First-principles data

With DFT-HSE06, we obtain for K₃SbO₄ (Imm2) (remark: doubtful: a label or description may not fit the structure that was computed) a mean distance between the K site and its first-shell neighbors of 3.035 Å.